Compound; Symmetry; Theory; DD-r2SCANH minimum direct gap minus fundamental gap [eV]
chalcopyrite AlCuS2; -; DD-r2SCANH with spin-orbit coupling; 0.00
LuTe2Tl; R-3m; DD-r2SCANH with spin-orbit coupling; 0.98
InS2Sc; R-3m; DD-r2SCANH with spin-orbit coupling; 1.12